Calculated properties

GaSe<sub>6</sub>Y<sub>3</sub> in No. 36 by MACE-MPA-0 (machine-learned potential) → volume 26.5 Å3/atom
AsGa<sub>2</sub>Sb in No. 12 by r2SCAN meta-GGA → electronic density of states near the Fermi level (within about 0.4 eV) 0.423 states/eV per atom
NbVO5 in P4/nmm, (100) surface, 10.2 Å film by GGA-PBEsol → E<sub>vac</sub> − E<sub>CBM</sub> 5.60 eV
Mo<sub>2</sub>NbTi in No. 216, Nb<sub>Ti</sub><sup>×</sup> defect, calculated in a cell of 32 atoms by r²SCAN+SOC → electronic density of states near the Fermi level (within about 0.4 eV) 1.016 states/eV per atom
Ga<sub>2</sub>InTe<sub>4</sub> in No. 121 by r2SCAN meta-GGA → volume 34.1 Å3/atom
In6AlGaPtO8 in F-43m by GGA-PBEsol → bulk modulus B 140 GPa
In8Sn3 in C2/m by r2SCAN meta-GGA → shortest interatomic distance d<sub>min</sub> 3.268 angstrom
AsCrSb<sub>4</sub>Zr<sub>10</sub> in No. 5, As<sub>Sb</sub><sup>×</sup> defect, 32-atom simulation cell, with respect to the elemental phases by HSE06 hybrid DFT (remark: doubtful: it includes the strain energy of another functional's geometry) → energy of formation -0.36 eV
Si<sub>2</sub>Ta<sub>2</sub>V in No. 127 by GGA-PBEsol → electronic density of states near the Fermi level (within about 0.4 eV) 0.637 states/eV per atom
In<sub>2</sub>SSe in No. 31 by r2SCAN meta-GGA → volume 26.3 Å3/atom
Mo2SeS3, sheet by HSE06 hybrid DFT → calculated E<sub>gap</sub> 2.18 eV
B2 BeCu by TM → electronic density of states near the Fermi level (within about 0.2 eV) 0.246 states/eV per atom, avg. Fermi velocity v<sub>F</sub> 11.10 10⁵ m/s
TiMnInS$_{3}$ in No. 63, neutral In vacancy defect (v$_{\mathrm{In}}$), 36-atom cell by PBEsol+DMFT (remark: not the ground state) → largest paramagnetic-state d-shell local moment at long times 3.568 μ_B, maximum instantaneous local moment of a d shell 3.736 μ_B
AlFeGa in No. 107 by MGGAC → calculated E<sub>g</sub> (direct) 1.000 eV
ZrSn2TiTe8 in C2/m by r²SCAN+D3(BJ) → volume 31.4 Å3/atom
MgCdZnSe3 in Imm2, neutral Cd vacancy, 30-atom cell by DFT-LDA (remark: doubtful: the moment doesn't fit the electron count, so bands are partly filled on this k-mesh) → total spin magnetic moment of the cell 1.242 μ_B, largest single-site spin moment (m<sub>max</sub>) 0.091 μ_B